Simulation summary

* trigonal Al1 F6 Li1 Rb2 in #164: MS2 (remark: doubtful: it includes the strain energy of another functional's geometry) energy of formation -3.2 eV per atom